Calculated properties

Task: estimate the r²SCAN result for Bi<sub>3</sub>AsS<sub>3</sub> [P2<sub>1</sub>/m, monoclinic].
Answer: formation energy -0.3 eV per atom

Q: What does LDA give for the (10-10) surface of K4ZnSb2 [R-3m] (5.1 Å film)?
A: The ionization potential is 2.1 eV.

Task: estimate the LDA result for the (11-20) surface of VB3 [R-3m] (7.3 Å film) (remark: doubtful: it includes the strain energy of another functional's geometry).
Answer: surface energy 3.9 J/m²

Q: What does HSEsol give for Ni<sub>3</sub>Cu<sub>3</sub>Sc<sub>5</sub>Mg [Imm2, orthorhombic] (remark: doubtful: it includes the strain energy of another functional's geometry)?
A: The energy of mixing from MgSc5Cu6 and MgSc5Ni6 in the Immm structure is 3.336 meV/atom.

Task: estimate the r²SCAN result for VTi<sub>2</sub>HfO<sub>8</sub> [Immm, orthorhombic].
Answer: formation energy -3.2 eV per atom

Task: estimate the PET-OMAD-S (machine-learned potential) result for orthorhombic Cu1 Hf2 N4 Y1 [No. 63].
Answer: volume 12 Å³ per atom

Q: What does HSE give for neutral C on the Ge site (C<sub>Ge</sub>) (next to 2 C) in ordered Ge<sub>0.4</sub>Si<sub>0.6</sub>C [Imm2, orthorhombic] (simulation box of 50 atoms)?
A: The density of states within about 0.4 eV of the Fermi level is 0.056 states/eV per atom.

Q: What does r²SCAN give for a Cu<sub>3</sub>Pd<sub>3</sub>Cr(0001) slab [P6<sub>3</sub>/m, hexagonal] (film thickness 4.4 Å) (remark: not the ground state)?
A: The net magnetic moment is 0.6 μB per atom.

Q: What does GGA-PBEsol give for a NdNaO<sub>2</sub>(001) slab [I4<sub>1</sub>/amd, tetragonal] (film thickness 5.3 Å)?
A: The surface energy is 0.7 J/m².

Q: What does PET-OMat-S (machine-learned potential) give for Al substituting for Si in Pt5AgSi [P4/mmm] (1 in 4)?
A: The substitution energy is 0.3 eV.

Task: estimate the r²SCAN result for Au substituting for Ni (next to 4 Cu, 1 Sb and 3 Sn) in Ni6Cu3Sn2Sb [P-3m1] (1 in 24).
Answer: substitution energy 0.8 eV

Q: What does GGA-PBEsol give for a neutral Tl self-interstitial (Tl<sub>i</sub>) in BiTlLi<sub>2</sub>Cl<sub>6</sub> [R-3, rhombohedral] (supercell size: 30 atoms, reference: pure elements)?
A: The formation energy is 1.0 eV.

Q: What does mBJ give for ordered Zn<sub>0.2</sub>Cd<sub>0.8</sub>S [I-4, tetragonal]?
A: The median energy of the optical transitions is 7.282 eV.

Task: estimate the r²SCAN result for the (100) surface of Nb2MnSi2 [P4/mbm] (6.3 Å film) (remark: not the ground state).
Answer: surface energy 2.7 J/m²

Q: What does r²SCAN give for the (110) surface of Nb5W4Mo [P4/mmm] (9.1 Å film)?
A: The calculated band gap is 0.0 eV.

Task: estimate the LDA result for Rh substituting for Mg in MgGeP2 [I-42d] (1 in 8) (remark: doubtful: it includes the strain energy of another functional's geometry).
Answer: substitution energy 1.1 eV

Task: estimate the rev-vdW-DF2 result for a RhIr<sub>2</sub>Fe(110) slab [Pmm2, orthorhombic] (film thickness 8.7 Å) (remark: not the ground state; doubtful: it includes the strain energy of another functional's geometry).
Answer: surface energy 2.5 J/m²

Task: estimate the GGA-PBEsol result for a PdLaMg(10-10) slab [P-62m, hexagonal] (film thickness 19.8 Å).
Answer: surface energy 1.1 J/m²

Q: What does LDA give for CuGePSe [R3m, rhombohedral] (remark: doubtful: it includes the strain energy of another functional's geometry)?
A: The formation energy is -0.1 eV per atom.

Task: estimate the r²SCAN result for HgInAg<sub>6</sub>Mg<sub>4</sub> [P2/m, monoclinic].
Answer: formation energy -0.2 eV per atom

Task: estimate the v2-sregTM result for an AgZr<sub>5</sub>(101) slab [P4/mmm, tetragonal] (film thickness 6.1 Å).
Answer: density of states within about 0.2 eV of the Fermi level 1.494 states/eV per atom

Q: What does HSE give for an ordered InP<sub>0.8</sub>Sb<sub>0.2</sub>(010) slab [Imm2, orthorhombic] (film thickness 10.6 Å)?
A: The calculated smallest direct gap is 1.090 eV.

Q: What does HSE give for Ni<sub>3</sub>V [P6<sub>3</sub>/mmc, hexagonal]?
A: The formation energy is -0.1 eV per atom.

Task: estimate the MACE-MPA-0 (machine-learned potential) result for CoCuCl<sub>3</sub>I [P1, triclinic].
Answer: bulk modulus 6 GPa

Q: What does r²SCAN give for Bi<sub>3</sub>Sn<sub>4</sub>In<sub>4</sub>Sb [P-43m, cubic]?
A: The formation energy is 0.2 eV per atom.

Task: estimate the HSE12s result for neutral Si on the Ge site (Si<sub>Ge</sub>) in TaTi<sub>3</sub>Ge<sub>2</sub>Si<sub>6</sub> [C222, orthorhombic] (simulation box of 24 atoms).
Answer: density of states within about 0.4 eV of the Fermi level 0.220 states/eV per atom

Task: estimate the MS-PBEl result for the (10-10) surface of TaMoAs2 [P-3m1] (5.7 Å film) (remark: doubtful: it includes the strain energy of another functional's geometry).
Answer: surface energy 1.2 J/m²

Q: What does r²SCAN give for TaTi<sub>2</sub>Si<sub>6</sub> [C222, orthorhombic]?
A: The lattice constant a is 4.739 Å, the lattice constant b is 8.179 Å and the lattice constant c is 6.556 Å.

Q: What does HSE give for Co substituting for Pd in PdAl [P213] (1 in 16)?
A: The substitution energy is 2.2 eV.

Task: estimate the r²SCAN result for a Ca<sub>2</sub>C<sub>2</sub>At(010) slab [C2/c, monoclinic] (film thickness 8.5 Å).
Answer: calculated band gap 0.0 eV

Task: estimate the M06-SX result for an Ir-on-Ti substitution (Ir<sub>Ti</sub>) in TiBaO<sub>3</sub> [Amm2, orthorhombic] (doped with 12.5% iridium).
Answer: calculated gap between filled and empty levels 1.716 eV, net spin moment of the cell 1 μB and largest spin moment on one atom 0.694 μB

Q: What does GGA-PBEsol give for SnGa<sub>2</sub>Co<sub>3</sub>Ge [C2/c, monoclinic] (remark: doubtful: it relaxed to a cell whose proportions differ from the given one's by over 8%)?
A: The density of states within about 0.4 eV of the Fermi level is 0.602 states/eV per atom, the spin polarisation near the Fermi level is -2.45 %, the largest spin moment on one atom is 0.379 μB and the energy of mixing from Co3Ga2Ge2 and Co3Ga2Sn2 in the Immm structure is 19.46 meV/atom.